According to DFT-LDA, trigonal Ga3InSSe3 (space group P3m1) (remark: doubtful: it includes the strain energy of another functional's geometry) has a formation energy from the elements of -0.57 eV per atom. At the DFT (PBE) level, hexagonal CoMnSn (space group P63/mmc) (remark: doubtful: it includes the strain energy of another functional's geometry) shows a formation energy from the elements of 0.03 eV per atom.